| compound | symmetry | method | g(E_F) [per eV per atom] |
|---|---|---|---|
| Pd5SnSb | P4/mmm | r2SCAN | 0.39 |
| LaGdZn₆Si₃ | P6̄ | r2SCAN | 0.12 |
| Hf₂TiNi₃PdAs₄ | Pm | r2SCAN | 0.11 |
| Sc₂AgAu | P4/mmm | r2SCAN | 0.66 |
| Sc₃Fe₂RhGe₃ | Amm2 | r2SCAN | 0.42 |
| V₂WRh₉ | R3̄m | r2SCAN | 0.57 |
| Mn2Pd6Ag | C2/m | r2SCAN | 0.40 |
| CaPdAuSi₂ | I4̄m2 | r2SCAN | 0.39 |
| Sr₁₁Ca | P4/mmm | r2SCAN | 0.66 |
| Ti3NbGa2 | P-3m1 | r2SCAN | 0.68 |
| PdAg₂Zn₆ | P6̄2m | r2SCAN | 0.34 |
| PdAuBi | Cmcm | r2SCAN | 0.30 |